## monoclinic HgIn₂Mg₂Pb (space group Pm), -1% biaxial strain parallel to (010)
GGA-PBEsol results
unit-cell parameter a: 6.511 Å
unit-cell parameter b: 4.511 Å
unit-cell edge length c: 9.707 Å
mass density: 7.996 g/cc
mean NN distance: 3.059 Å
smallest first-neighbour distance of indium: 3.091 Å

## tetragonal FeGd₂MnSi₂ (space group P-4m2)
SevenNet-l3i5 (machine-learned potential) results
formation energy: -0.60 eV per atom

## elpasolite F₆FeK₂Na
GGA-PBE results
mean atomic volume: 15.1 Å3/atom

## monoclinic N₄O₄Ta₃V (space group Cm), uniaxial [010] strain of -3%
RPBE results
mean atomic volume: 13.3 Å3/atom

## monoclinic ordered Al₀.₅In₀.₅CuO₂ (space group C2/m)
GGA-PBEsol results
mass density: 5.855 g/cc
mean NN distance: 1.887 Å
unit-cell parameter a: 11.52 Å
unit-cell parameter b: 3.053 Å
unit-cell edge length c: 5.425 Å
β (conventional cell): 98.25 deg

## trigonal Al₄Ir₂MoRu₂ (space group P3m1), +3% axial strain along [0001] at fixed cross-section
r²SCAN results
DOS within ~0.2 eV of EF: 0.663 states/eV per atom

## rhombohedral In (space group R-3m)
LDA results
remark: doubtful
DOS within ~0.4 eV of EF: 0.454 states/eV per atom

## monoclinic ordered Sn₀.₂₅Si₀.₅Ge₀.₂₅O₂ (space group C2)
PET-OMat-S (machine-learned potential) results
remark: without LO-TO splitting
ω_max(Γ): 1060 cm-1